According to r2SCAN ΔSCF on r2SCAN+rVV10 geometries, a surface Al atom (bonded to 4 O, and to Cl of the adsorbate; 1.0 Å below the adsorbate-free surface's top heavy atom) beside reacted SiCl4 (split into Cl2Si (on O) and 2 × Cl (on Al)) on pristine am-Al2O3 surface (surface coverage 0.90 nm⁻²) (remark: its lab check passed, but had no case like this; one small patch, and a learned potential made the glass; other products may be lower) has an Al 2p3/2 BE shift from the substrate signal of 0.74 eV, an initial-state term of ΔE_B(Al 2p3/2) relative to the substrate line of 0.75 eV and a final-state contribution to the Al 2p3/2 core-level shift relative to the substrate peak of -0.01 eV.